First-principles data

We ran HISS on an O vacancy with 2 N in place of 2 O beside it near the interface of amorphous HfO2 on monolayer WS2 (1.1 Å deep in a-HfO2, measured from interface 1) (remark: one site in one model; a metastable level in HSE06; involves a charge at which two N have bonded as N2 or its anion; a nearby site is lower; a lower state of another sort isn't counted; the defect moves or rebonds away from this site; includes a wider rearrangement of the stack; the same calculation in HSE06 missed its lab check) and found that its transition level above valence band of monolayer WS2 (+5/+4) is 1.69 eV and its transition level above valence band of monolayer WS2 (+4/+3) is 2.15 eV.